Simulation summary

r2SCAN predicts that a N–vacancy defect pair (Nᵢ–v_Al) in Pt₂Al₃ (space group #164) (vacancy on the 1a Al site) (remark: not checked against measurements; a lower pair with a displaced host atom isn't counted; only metastable, as the same atoms are lower as a pair) has a formation energy above that of the most favorable N site, at the Pt-rich extreme where the formation energy of a native defect falls to zero of 0.81 eV, a formation energy above that of the most favorable N site, at the Al-rich extreme where the formation energy of a native defect falls to zero of 4.54 eV and a formation energy above that of the most favorable N site, for chemical potentials at the middle of their allowed range of 2.38 eV.
RPBE gives N at a vacancy of Ni near Ni on Al's site in NiAl (nickel monoaluminide) (space group #221) (remark: not checked against measurements) a formation energy above that of the most favorable N site, at the Ni-rich extreme where the formation energy of a native defect falls to zero of 0.00 eV, a formation energy above that of the most favorable N site, at the Al-rich extreme where the formation energy of a native defect falls to zero of 1.77 eV and a formation energy above that of the most favorable N site, for chemical potentials at the middle of their allowed range of 0.86 eV.